Compound & Symmetry & Case & Functional & Remark & Formation energy E$_{f}$ [eV] \\
\hline
BaGa$_{4}$O$_{7}$ & C2/c & neutral O vacancy (site 4 of 4), 24-atom supercell, referenced to the pure elements & LDA & doubtful: it includes the strain energy of another functional's geometry & 5.05 \\
La$_{4}$AsTe$_{3}$ & R$\bar{3}$m & neutral La vacancy (next to 3 As and 3 Te), 32-atom supercell, referenced to the pure elements & r2SCAN & - & 3.11 \\
Ca$_{3}$Pt$_{2}$Rh$_{2}$Ge$_{4}$ & Immm & neutral Ge vacancy (3-fold site), 33-atom supercell, referenced to the pure elements & PET-MAD-S 1.6 (machine-learned potential) & - & 1.83 \\
ordered MgPbS$_{1.75}$Se$_{0.25}$ & C2/m & neutral S vacancy (site 4 of 4), 32-atom supercell, referenced to the pure elements & r2SCAN & - & 2.82 \\